Calculated properties

## tetragonal BTO (P4mm), uniaxially strained by +1% along [100], zero transverse strain
HSE06 hybrid DFT results
calculated direct band gap: 3.637 eV
observed: unstrained BaTiO3 (tetragonal, P4mm): smallest direct gap 3.05 eV (single crystal, 298 K, from k^2 extrapolation, optical absorption edge)

## Mg2SnS3 (Immm)
DFT (PBE) results
hole conductivity effective mass (directional harmonic mean): 0.255 m_0

## Co6Pd intermetallic (C2/m), biaxial ε∥ = -1%, (100) plane
DFT (PBEsol) results
longest center-to-vertex distance in the Pd coordination polyhedron: 2.539 Å
lattice strain Δd/d0 of the (100) planes: 1.088 %

## Sn2Ga2Te5 (tin gallium telluride) (P-3m1)
rVV10 results
density: 6.061 g cm⁻³
mean nearest-neighbour (NN) spacing: 2.976 Å
cell length a: 4.296 Å
cell length c: 17.39 Å
mean distance d_avg of the 6 nearest atoms from the Sn site: 3.141 Å

## Mn2CoO3 (manganese cobalt oxide) (P-3m1)
rigid-ion Morse (force field) results
remark: doubtful: it relaxed to a cell whose proportions differ from the given one's by over 8%
elastic stiffness constant C44: 80.86 GPa
ν (Hill average): 0.255
isotropic aggregate VP: 6.533 km s⁻¹
polycrystalline shear wave velocity: 3.745 km s⁻¹
Debye temperature from elastic wave velocities: 566.3 K

## diamond-cubic Ge (Fd-3m)
PET-MAD-S 1.6 (machine-learned potential) results
hardness (Vickers, empirical estimate): 5.427 GPa
isotropic aggregate VP: 4.538 km s⁻¹
polycrystalline shear wave velocity: 2.618 km s⁻¹
Debye temperature from elastic wave velocities: 304.3 K
observed: microindentation hardness 7.8 GPa, longitudinal speed of sound 5.41 km/s, transverse speed of sound 3.18 km/s (298 K, quasi-isotropic), Debye temperature 374 K (pure)

## Ti3TlNi4O12 (titanium thallium nickel oxide) (R-3)
r2SCAN meta-GGA results
highest spin magnetic moment among all atomic sites: 1.580 μB

## La2WTe6 (lanthanum tungsten telluride) (R-3), pressurized to 1.5 GPa
DFT (PBE) results
volume per atom: 30.3 A^3/atom